When the bound N–vacancy pair, with the vacancy on the C site, in W₂C [P-31m, trigonal] (energetically most favorable C site, N adjacent to 6 W) is calculated with r2SCAN, the lowest of the three local vibrational mode energies of N (host atoms fixed) is 59 meV, the intermediate ħω of the three localized N modes in a rigid host lattice is 71 meV and the vibrational quantum hν of N in a rigid host (stiffest of three modes) is 71 meV.